Computed values

Q: What does PBEsol give for orthorhombic YbZn2 in Imma, No. 74?
A: The room-temperature resistivity is 22.2 μΩ·cm.